DFT results

Crystal; Symmetry; Theory; Isotropic shear modulus μ (Hill approximation) [GPa]; Hill-averaged Young's modulus [GPa]; TiAuAl–TiAuTl mixing energy (F-43m endmembers as reference) [meV atom⁻¹]; ν_VRH; Polycrystalline longitudinal sound velocity [km s⁻¹]; Polycrystalline transverse sound velocity [km s⁻¹]
Ti2Au2AlTl; P-4m2; HSE06; 49.72; 131.6; -2.949; 0.324; 4.347; 2.220